Task: estimate the ωB97M-V/SMD//B3LYP-D4 result for the second transition state in the aqueous cleavage of the Si-O bond of Si(OH)2F-OSiH3 (a cluster model of SiO2) by F⁻ with NH4⁺ (3 further explicit waters, etchant at 1 mol/L, its parts already together, associative path; at this point: Si-O breaks).
Answer: Wiberg bond index (WBI) for the Si-O bond to the departing group 0.14, central Si atomic charge (IAO) 2.01 e and leaving-oxygen IAO charge -1.03 e

Task: estimate the ωB97M-V/SMD//B3LYP-D4 result for the first intermediate in the aqueous cleavage of the Si-O bond of Si(NH2)3-OSiH3 (a cluster model of silicon oxynitride) by water (helped by H3PO4) (3 further explicit waters, etchant at 1 mol/L, associative path; at this point: adduct).
Answer: Wiberg bond index (WBI) for the Si-O bond to the departing group 0.63, central Si atomic charge (IAO) 1.76 e and leaving-oxygen IAO charge -1.00 e

Q: What does ωB97M-V/SMD//B3LYP-D4 give for the third transition state in the aqueous cleavage of the Si-O bond of SiF3-OSi(OH)3 (a cluster model of SiO2) by HF2⁻ with NH4⁺ (3 further explicit waters, etchant at 1 mol/L, its parts already together, associative path; at this point: H transfer)?
A: The Wiberg bond index (WBI) for the Si-O bond to the departing group is 0.41, the central Si atomic charge (IAO) is 2.00 e and the leaving-oxygen IAO charge is -0.91 e.

Task: estimate the ωB97M-V/SMD//B3LYP-D4 result for the third transition state in the aqueous cleavage of the Si-O bond of Si(OH)3-OSi(OH)3 (a cluster model of SiO2) by HF with H3PO4 (3 further explicit waters, etchant at 1 mol/L, its parts already together, associative path; at this point: Si-O breaks).
Answer: Wiberg bond index (WBI) for the Si-O bond to the departing group 0.20, central Si atomic charge (IAO) 1.97 e and leaving-oxygen IAO charge -0.89 e

Q: What does ωB97M-V/SMD//B3LYP-D4 give for the second transition state in the aqueous cleavage of the Si-O bond of Si(OH)2-O in the ring Si(OH)2O(SiH2O)3 (a cluster model of SiO2) by HF (3 further explicit waters, etchant at 1 mol/L, associative path; at this point: H transfer)?
A: The Wiberg bond index (WBI) for the Si-O bond to the departing group is 0.41, the central Si atomic charge (IAO) is 1.92 e and the leaving-oxygen IAO charge is -0.91 e.

Q: What does ωB97M-V/SMD//B3LYP-D4 give for the second transition state in the aqueous cleavage of the Si-O bond of Si(NH2)3-OSiH3 (a cluster model of silicon oxynitride) by acid hydrolysis with H3O⁺ (3 further explicit waters, etchant at 1 mol/L, associative path; at this point: 3 H transfers)?
A: The Wiberg bond index (WBI) for the Si-O bond to the departing group is 0.67, the central Si atomic charge (IAO) is 1.77 e and the leaving-oxygen IAO charge is -1.02 e.

Task: estimate the ωB97M-V/SMD//B3LYP-D4 result for the fourth transition state in the aqueous cleavage of the Si-O bond of Si(NH2)3-OSiH3 (a cluster model of silicon oxynitride) by HF (3 further explicit waters, etchant at 1 mol/L, associative path; at this point: Si-O breaks).
Answer: Wiberg bond index (WBI) for the Si-O bond to the departing group 0.06, central Si atomic charge (IAO) 1.85 e and leaving-oxygen IAO charge -1.06 e

Task: estimate the ωB97M-V/SMD//B3LYP-D4 result for the first intermediate in the aqueous cleavage of the Si-O bond of Si(OH)3-OSn(OH)3 (a cluster model of a silicate of Sn) by water (helped by H3PO4) (3 further explicit waters, etchant at 1 mol/L, associative path; at this point: adduct).
Answer: Wiberg bond index (WBI) for the Si-O bond to the departing group 0.72, central Si atomic charge (IAO) 1.87 e and leaving-oxygen IAO charge -1.01 e

Task: estimate the ωB97M-V/SMD//B3LYP-D4 result for the second transition state in the aqueous cleavage of the Si-O bond of Si(OSiH3)(OH)2-OSiH3 (a cluster model of SiO2) by acetic acid (3 further explicit waters, etchant at 1 mol/L, associative path; at this point: H transfer).
Answer: Wiberg bond index (WBI) for the Si-O bond to the departing group 0.46, central Si atomic charge (IAO) 1.87 e and leaving-oxygen IAO charge -0.90 e

Q: What does ωB97M-V/SMD//B3LYP-D4 give for the first intermediate in the aqueous cleavage of the Si-O bond of Si(OH)3-OSn(OH)3 (a cluster model of a silicate of Sn) by H3PO4 (3 further explicit waters, etchant at 1 mol/L, associative path; at this point: adduct)?
A: The Wiberg bond index (WBI) for the Si-O bond to the departing group is 0.73, the central Si atomic charge (IAO) is 1.85 e and the leaving-oxygen IAO charge is -1.05 e.

Task: estimate the ωB97M-V/SMD//B3LYP-D4 result for the first transition state in the aqueous cleavage of the Si-O bond of Si(OSiH3)2(CH3)-OSiH3 (a cluster model of a low-k organosilicate) by OH⁻ (3 further explicit waters, etchant at 1 mol/L, associative path; at this point: Si-O forms).
Answer: Wiberg bond index (WBI) for the Si-O bond to the departing group 0.70, central Si atomic charge (IAO) 1.78 e, leaving-oxygen IAO charge -1.00 e and Wiberg bond order (WBO) of the forming silicon–oxygen bond 0.19

Q: What does ωB97M-V/SMD//B3LYP-D4 give for the first transition state in the aqueous cleavage of the Si-O bond of Si(OSiH3)F2-OSiH3 (a cluster model of SiO2) by HF2⁻ with NH4⁺ (3 further explicit waters, etchant at 1 mol/L, its parts already together, associative path; at this point: Si-F forms)?
A: The Wiberg bond index (WBI) for the Si-O bond to the departing group is 0.75, the central Si atomic charge (IAO) is 2.02 e, the leaving-oxygen IAO charge is -1.01 e and the Wiberg bond order (WBO) of the forming silicon–fluorine bond is 0.17.

Task: estimate the ωB97M-V/SMD//B3LYP-D4 result for the second transition state in the aqueous cleavage of the Si-O bond of SiH(SiH3)2-OH (a cluster model of silicon) by HF (3 further explicit waters, etchant at 1 mol/L, associative path; at this point: Si-O breaks and 2 H transfers).
Answer: Wiberg bond index (WBI) for the Si-O bond to the departing group 0.45, central Si atomic charge (IAO) 0.77 e and leaving-oxygen IAO charge -0.85 e

Q: What does ωB97M-V/SMD//B3LYP-D4 give for the first transition state in the aqueous cleavage of the Si-O bond of Si(CH2NH2)(OH)2-OSiH3 (a cluster model of a low-k film or a silane's monolayer) by water (3 further explicit waters, in pure water, associative path; at this point: Si-O forms and H transfer)?
A: The Wiberg bond index (WBI) for the Si-O bond to the departing group is 0.66, the central Si atomic charge (IAO) is 1.80 e, the leaving-oxygen IAO charge is -1.03 e and the Wiberg bond order (WBO) of the forming silicon–oxygen bond is 0.21.

Task: estimate the ωB97M-V/SMD//B3LYP-D4 result for the first transition state in the aqueous cleavage of the Si-O bond of Si(OSiH3)2(CH3)-OSiH3 (a cluster model of a low-k organosilicate) by water (helped by H2SO4) (3 further explicit waters, etchant at 1 mol/L, its parts already together, associative path; at this point: Si-O forms and 2 H transfers).
Answer: Wiberg bond index (WBI) for the Si-O bond to the departing group 0.43, central Si atomic charge (IAO) 1.76 e, leaving-oxygen IAO charge -0.89 e and Wiberg bond order (WBO) of the forming silicon–oxygen bond 0.39

Q: What does ωB97M-V/SMD//B3LYP-D4 give for the intermediate in the aqueous cleavage of the Si-O bond of Si(OSiH3)(OH)2-OH (a cluster model of SiO2) by HF with H3O⁺ (3 further explicit waters, etchant at 1 mol/L, its parts already together, associative path; at this point: adduct)?
A: The Wiberg bond index (WBI) for the Si-O bond to the departing group is 0.40, the central Si atomic charge (IAO) is 1.93 e, the leaving-oxygen IAO charge is -0.70 e and the bond order (Wiberg) of the new Si–F linkage is 0.52.